First-principles data

Q: What does DFT-PBEsol give for cubic V4WMn (F-43m)?
A: The net magnetic moment is 0.28 μB/atom.